ZnSiSb₂(110) [I4̄2d], 12.8 Å film | GGA-PBEsol | conduction band minimum below the vacuum level: 4.51 eV
ordered Zr₀.₂₅Ti₀.₇₅Zn₂ [P3m1], Cd on the Zn site (site 1 of 4), 1 in 24 | HSE | density of electronic states g(E) within roughly 0.4 eV on either side of the Fermi level: 0.350 states/eV per atom | DOS spin polarization near EF: -7.91 % | total spin magnetic moment of the cell: 17.67 μ_B | largest local spin magnetic moment μ_spin: 1.556 μ_B
ordered CdS₀.₆Te₀.₄(112̄0) [R3m], 4.3 Å film | GGA-PBEsol | VBM depth below vacuum: 5.68 eV
Cd₄HgSe₂Te₃(010) [R3m], 6.7 Å film | PBEsol+D3(BJ) | conduction band minimum below the vacuum level: 3.90 eV
PbClI [P3m1], 2D sheet, 4 layers | DFT-LDA (remark: doubtful) | VBM depth below vacuum: 6.23 eV
Pt5S2Se6Te2 [P1], Sb substituting for Te (site 1 of 2), 1 in 4 | r2SCAN+D3(BJ) | energy of substitution: 0.05 eV
TiRh, (001)-oriented slab, about 8 Å thick, with Au for the outermost Rh | DFT-LDA | E_vac − EF: 4.22 eV
AgCNS [Pnnm], Hg on the Ag site, 1 in 8 | DD-r2SCANH | calculated energy gap between occupied and unoccupied states: 1.830 eV | total spin magnetic moment of the cell: 1 μ_B | largest local spin magnetic moment μ_spin: 0.302 μ_B
BaZn2AlSn [I4mm] | HSE12+SOC | calculated band gap: 0.00 eV
La₃RhAg₂In₃ [P31m], neutral Ag monovacancy, 27-atom cell, from the pure elements | r2SCAN+SOC (remark: doubtful: it includes the strain energy of another functional's geometry) | energy of formation: 0.86 eV
Ba2LaNbO6 [P21/c], neutral Nb-on-La antisite, 40-atom cell | GAM (remark: doubtful: the moment doesn't fit the electron count, so bands are partly filled on this k-mesh) | total spin magnetic moment of the cell: 0.889 μ_B | largest local spin magnetic moment μ_spin: 0.565 μ_B
KO₃Br(112̄0) [R3m], 8.9 Å film | HSE06@PBE | calculated direct band gap: 5.731 eV
Ta₃CrAl₂C₂ [P3m1] | SCAN | density of electronic states g(E) within roughly 0.4 eV on either side of the Fermi level: 0.409 states/eV per atom
YNiF₅(100) [C2/c], 8.1 Å film | HSE (remark: not the ground state) | average nearest-neighbor distance: 2.028 Å | height difference between the highest and lowest nuclei in the film: 6.223 Å | shortest interatomic distance: 1.922 Å
Ta₂W [I4/mmm] | HSE | density of electronic states g(E) within roughly 0.2 eV on either side of the Fermi level: 0.746 states/eV per atom | mean Fermi velocity ⟨vF⟩: 6.355 10⁵ m/s
Hf₄S₃Se₃Te₂ [P3m1], neutral Hf monovacancy (site 3 of 4), 36-atom cell | r2SCAN+D3(BJ) | mean radial displacement of the defect's first coordination shell (positive outward): 0.167 Å | largest atomic shift in the host crystal: 0.771 Å
In2BNP2 [P3m1], Ge substituting for B, 1 in 4 | GGA-PBEsol | energy of substitution: 0.14 eV
HfFeGe [P4/nmm], neutral Ge vacancy, 24-atom cell | r²SCAN | density of electronic states g(E) within roughly 0.4 eV on either side of the Fermi level: 0.580 states/eV per atom | DOS spin polarization near EF: -37.37 % | total spin magnetic moment of the cell: 17.32 μ_B | largest local spin magnetic moment μ_spin: 2.517 μ_B
Zr₃Pt₅ [P4/mmm], Ti on the Zr site (14-fold site), 1 in 12 | r²SCAN | energy of substitution: 0.49 eV
Sn₅PbO₈ [P2/m] | r²SCAN | mean nearest-neighbour (NN) distance of lead for a coordination number of 6: 2.201 Å | mean nearest-neighbour (NN) distance of tin for a coordination number of 6: 2.525 Å
Ni₂InTe(010) [Pbcm], 10.2 Å film | HSE | E_vac − EF: 4.39 eV
Zr₂GaC [P6₃/mmc] | SevenNet-0 (machine-learned potential) | enthalpy of formation: -0.76 eV/atom
SrPb2F6 [Immm], (001) surface, 12.4 Å film | r2SCAN+rVV10+SOC | VBM depth below vacuum: 6.50 eV
In₆Al₇ [R3̄m], neutral Al monovacancy (12-fold site), 26-atom cell, Al-rich | HSE (remark: doubtful: it includes the strain energy of another functional's geometry) | energy of formation: 0.17 eV